We ran PBE+D3(BJ) on a two-dimensional structure of Hf2S4Te2Zr (No. 12) (2 layers) and found that its energy of cleavage is 0.40 J/m^2.